DFT results

NiAs-type IrSn (P63/mmc) was studied in r2SCAN, where its calculated band gap equals 0.00 eV.